Simulation summary

BaCaCdBi2 [Cmc21]
functional: r2SCAN+rVV10
6p orbital population per Bi atom (occupied states): 4.8
occupied Bi 6p band centre relative to the VBM: -1.93 eV

InAsO4·H2O [P-1]
functional: r2SCAN meta-GGA
4s orbital population per As atom (occupied states): 0.5
occupied As 4s band centre relative to the VBM: -8.25 eV
4p orbital population per As atom (occupied states): 1.2
occupied As 4p band centre relative to the VBM: -4.42 eV
2p orbital population per O atom (occupied states): 4.9
occupied O 2p band centre relative to the VBM: -2.49 eV

As2Se3 [R-3m]
functional: r2SCAN+rVV10
4s orbital population per As atom (occupied states): 1.9
occupied As 4s band centre relative to the VBM: -10.45 eV
4p orbital population per As atom (occupied states): 2.7
4p orbital population per Se atom (occupied states): 4.3
occupied Se 4p band centre relative to the VBM: -3.06 eV

hexagonal SnGa4Zn [P6/mmm, No. 191]
functional: r2SCAN meta-GGA
5s orbital population per Sn atom (occupied states): 1.6
DOS-weighted average of E − EF over occupied Sn 5s states: -6.17 eV
5p orbital population per Sn atom (occupied states): 2.0
DOS-weighted average of E − EF over occupied Sn 5p states: -3.40 eV

Hg(CF3SO3)2·2H2O [P-1]
functional: r2SCAN+rVV10
5d orbital population per Hg atom (occupied states): 9.9
occupied Hg 5d band centre relative to the VBM: -4.30 eV
1s orbital population per H atom (occupied states): 0.3
occupied H 1s band centre relative to the VBM: -7.26 eV
2p orbital population per C atom (occupied states): 1.5
occupied C 2p band centre relative to the VBM: -7.57 eV

orthorhombic ordered FeGa0.25Al0.75 [Pmmm, No. 47]
functional: r2SCAN meta-GGA
3p orbital population per Al atom (occupied states): 2.5
DOS-weighted average of E − EF over occupied Al 3p states: -4.35 eV

rhombohedral GaRh3La2 [R-3m, No. 166]
functional: r2SCAN meta-GGA
5d orbital population per La atom (occupied states): 2.2
DOS-weighted average of E − EF over occupied La 5d states: -2.77 eV
4f orbital population per La atom (occupied states): 0.2
DOS-weighted average of E − EF over occupied La 4f states: -2.06 eV
4d orbital population per Rh atom (occupied states): 8.3
DOS-weighted average of E − EF over occupied Rh 4d states: -2.48 eV

monoclinic AmCa2SbO6 [Pc, No. 7]
functional: r2SCAN meta-GGA
5p orbital population per Sb atom (occupied states): 1.0
occupied Sb 5p band centre relative to the VBM: -5.64 eV
2p orbital population per O atom (occupied states): 5.1
occupied O 2p band centre relative to the VBM: -3.38 eV

UBC [Cmcm]
functional: r2SCAN meta-GGA
6d orbital population per U atom (occupied states): 2.6
5f orbital population per U atom (occupied states): 2.7
DOS-weighted average of E − EF over occupied U 5f states: -1.16 eV
2p orbital population per B atom (occupied states): 2.2
2p orbital population per C atom (occupied states): 2.9
DOS-weighted average of E − EF over occupied C 2p states: -3.24 eV

Nb2FeRuSb2 [Pm]
functional: r2SCAN meta-GGA
4d orbital population per Nb atom (occupied states): 4.2
occupied Nb 4d band centre relative to the VBM: -2.26 eV
3d orbital population per Fe atom (occupied states): 7.1
occupied Fe 3d band centre relative to the VBM: -1.42 eV
4d orbital population per Ru atom (occupied states): 7.5
occupied Ru 4d band centre relative to the VBM: -2.52 eV

KH2PO4 [P2/c]
functional: r2SCAN meta-GGA
3p orbital population per K atom (occupied states): 6.0
occupied K 3p band centre relative to the VBM: -10.89 eV
1s orbital population per H atom (occupied states): 0.4
occupied H 1s band centre relative to the VBM: -7.67 eV
3p orbital population per P atom (occupied states): 1.1
occupied P 3p band centre relative to the VBM: -5.05 eV

trigonal RhHgKCl6 [P-31c, No. 163]
functional: r2SCAN+rVV10
3p orbital population per K atom (occupied states): 6.0
occupied K 3p band centre relative to the VBM: -12.04 eV
5d orbital population per Hg atom (occupied states): 10
occupied Hg 5d band centre relative to the VBM: -5.49 eV
4d orbital population per Rh atom (occupied states): 7.6
occupied Rh 4d band centre relative to the VBM: -2.02 eV

monoclinic ordered Sr2.5Ca1.5Mn3FeO12 [Pm, No. 6]
functional: r2SCAN+U
3d orbital population per Mn atom (occupied states): 4.8
DOS-weighted average of E − EF over occupied Mn 3d states: -4.18 eV
3d orbital population per Fe atom (occupied states): 5.6
DOS-weighted average of E − EF over occupied Fe 3d states: -5.85 eV
2p orbital population per O atom (occupied states): 5.1
DOS-weighted average of E − EF over occupied O 2p states: -2.50 eV

orthorhombic CuTaGe [Pnma, No. 62]
functional: r2SCAN meta-GGA
4p orbital population per Ge atom (occupied states): 3.3
DOS-weighted average of E − EF over occupied Ge 4p states: -4.58 eV

tetragonal Mg2Cs3Cl7 [I4/mmm, No. 139]
functional: r2SCAN+rVV10
5p orbital population per Cs atom (occupied states): 6.0
occupied Cs 5p band centre relative to the VBM: -5.77 eV
3p orbital population per Cl atom (occupied states): 5.8
occupied Cl 3p band centre relative to the VBM: -1.10 eV

hexagonal Co3LaGe2 [P63/mmc, No. 194]
functional: r2SCAN meta-GGA
4s orbital population per Ge atom (occupied states): 1.4
DOS-weighted average of E − EF over occupied Ge 4s states: -9.23 eV
4p orbital population per Ge atom (occupied states): 3.1
DOS-weighted average of E − EF over occupied Ge 4p states: -3.47 eV